We ran r²SCAN on CdZnMo2N4 (space group P-3m1) and found that its formation enthalpy is -0.3 eV/atom.
When LuAl3S6 (lutetium aluminum sulfide) (space group R3) is calculated with r²SCAN, the formation enthalpy is -1.4 eV/atom.